Simulation summary

InCl3 [R-3, rhombohedral], P = 3 GPa
functional: r2SCAN+D3(BJ)
lowest optical phonon at the zone centre (negative if imaginary): 68.34 cm⁻¹

Pt5Ag [C2/m, monoclinic]
functional: r2SCAN+SOC
energy of formation: 0.00 eV per atom

Ca2SF2 [P-3m1, trigonal]
functional: AM05
volume: 17.1 Å³ per atom

InGa4As2Sb3 [R3m]
functional: HISS
volume: 27.0 Å³ per atom

CuNaBa4O6 [C2/m, monoclinic]
functional: MACE-MPA-0 (machine-learned potential)
elastic Debye temperature: 302.3 K

Zn4InGaO7 [P63/mmc]
functional: r²SCAN
remark: without LO-TO splitting
top optical phonon: 639 cm⁻¹

ZrNbV4 [F-43m], +0.5% uniaxial strain along [111]
functional: PBEsol
density of states within about 0.2 eV of the Fermi level: 1.719 states/eV per atom
energy relative to the unstrained cell: 0.056 meV/atom
uniaxial stress, positive in tension: 0.204 GPa

PbGe3 [R-3m, rhombohedral]
functional: PBEsol+SOC
calculated band gap: 0.00 eV

Al3P2As [P3m1, trigonal]
functional: r²SCAN
hole mass (harmonic mean over directions): 0.335 m_e

NiRu2W [P4/mmm, tetragonal]
functional: MACE-MPA-0 (machine-learned potential)
bulk modulus: 317 GPa

ZrSi3C4 [R3m, rhombohedral]
functional: GFN1-xTB (tight binding)
remark: doubtful: the cell is unstable against strain in DFT
elastic constant C11: 319.5 GPa
elastic constant C12: 110.3 GPa
elastic constant C13: 81.83 GPa
elastic constant C33: 312.6 GPa
elastic constant C44: -15.34 GPa

SbGaPAs [R3m, rhombohedral]
functional: EV93
remark: doubtful: so small a gap may close between the k-points
calculated band gap: 0.07 eV

AlZnCuIr [I-4m2, tetragonal]
functional: PET-OMAD-S (machine-learned potential)
energy of formation: -0.40 eV per atom

CoFe2Rh6Zr3 [C2/m, monoclinic]
functional: r²SCAN
remark: not the ground state
net moment: 0.84 μB per atom

MgHg2Pb2S5 [Imm2]
functional: r²SCAN
hole mass (harmonic mean over directions): 0.944 m_e

Ba2SrCaSe4 [P2/m]
functional: PBEsol
remark: doubtful
mean electron mass: 0.40 electron masses

Ga2V3HfC2 [P3m1, trigonal]
functional: mBEEF
energy of formation: -0.58 eV per atom

GaRh2Ta [I4/mmm, tetragonal]
functional: PBEsol+DMFT
largest lasting moment of a d shell in the paramagnet: 0.040 μB
largest instantaneous moment of a d shell: 1.226 μB
mass enhancement of the quasiparticles: 1.057

SnLiKS2 [C2/m, monoclinic], P = 1 GPa
functional: r²SCAN
volume: 25.3 Å³ per atom

MoWNb2S4Se4 [Pmm2]
functional: HSE03
remark: doubtful: it includes the strain energy of another functional's geometry
energy of mixing from MoNbS2Se2 and WNbS2Se2 in the P-6m2 structure: -1.811 meV/atom

Ba2HFI2 [P-4m2, tetragonal]
functional: r²SCAN
static permittivity: 9.3

ScKO2 [P4/nmm, tetragonal]
functional: r²SCAN
volume: 16.6 Å³ per atom

AcLaTl2Se3S [Pm]
functional: LAK
mean electron mass: 1.30 electron masses

AgCuGa2S2Te2 [C2]
functional: HSE06
energy of formation: -0.49 eV per atom

AlGa4As5 [I-4m2, tetragonal]
functional: PBEsol
energy of formation: -0.34 eV per atom

ZnMg2SeTe2 [I-4m2, tetragonal]
functional: HISS
calculated smallest direct gap: 2.814 eV
hole mass (harmonic mean over directions): 0.412 m_e

BiLaSrS [R3m, rhombohedral]
functional: HSE06
calculated band gap: 0.39 eV

Ca2IrH5 [I4mm]
functional: MS1
energy of formation: -0.64 eV per atom

Mn3Si [Pm-3n, cubic]
functional: PBEsol+SOC
net moment: 0.40 μB per atom

Hg2PbSSe2 [P3m1]
functional: LDA
remark: doubtful: it includes the strain energy of another functional's geometry
energy of formation: -0.21 eV per atom

Zn3LaGe [I4mm, tetragonal]
functional: r²SCAN
remark: doubtful: it includes the strain energy of another functional's geometry
energy of formation: -0.54 eV per atom

Pd7V [I4/mmm, tetragonal], +2% strain applied along the [110] axis
functional: PBEsol
volume: 14.4 Å³ per atom